Computed values

wurtzite GaN (P63mc), B on Ga's site next to F on N's site, charge +1, spin 1/2, about C1 symmetry, nucleus: B with 3 N at 1.53 Å, part of the defect, 3.71 Å from the atom with the most spin
functional: HSE06
remark: this charge is never the stable one; in a test radical the isotropic part was over 25% off the all-electron value
smallest-magnitude principal value of the ¹¹B hyperfine tensor: 0.62 MHz
¹¹B principal hyperfine component A$_2$ (intermediate in magnitude): -0.98 MHz
principal ¹¹B hyperfine coupling constant with the largest absolute value: -1.05 MHz
core contribution to A$_{iso}$(¹¹B): -0.02 MHz

sinoite (disilicon dinitride oxide), B atom occupying a Si lattice site adjacent to a P atom occupying a Si lattice site, charge +1, spin 1/2, about C1 symmetry, nucleus: B with 1 O at 1.43 Å and 3 N at 1.54 to 1.66 Å, part of the defect, 1.66 Å from the atom with the most spin
functional: HSE06
remark: not fully relaxed; in a test radical the isotropic part was over 25% off the all-electron value
smallest-magnitude principal value of the ¹¹B hyperfine tensor: -11.9 MHz
¹¹B principal hyperfine component A$_2$ (intermediate in magnitude): -17.3 MHz
principal ¹¹B hyperfine coupling constant with the largest absolute value: -18.6 MHz
core contribution to A$_{iso}$(¹¹B): 1.79 MHz

hexagonal boron nitride, Mg atom occupying a B lattice site, at the measured lattice, charge 0, spin 1/2, about C1 symmetry, nucleus: B with 3 N at 1.41 to 1.47 Å, 3.97 Å from the atom with the most spin
functional: HSE06
remark: in a test radical the isotropic part was over 25% off the all-electron value
smallest-magnitude principal value of the ¹¹B hyperfine tensor: 0.05 MHz
¹¹B principal hyperfine component A$_2$ (intermediate in magnitude): 1.45 MHz
principal ¹¹B hyperfine coupling constant with the largest absolute value: 8.45 MHz
core contribution to A$_{iso}$(¹¹B): -0.42 MHz